With MACE-MPA-0 (machine-learned potential), we obtain for Zr3PtPdNiGa3 (space group P-62m) a volume per atom of 17 Å^3/atom.